Computed values

Ac(OH)S (P3m1) by r²SCAN => nearest neighbours (O–H) 0.97 Å, nearest neighbours (Ac–O) 2.52 Å, nearest neighbours (H–S) 2.71 Å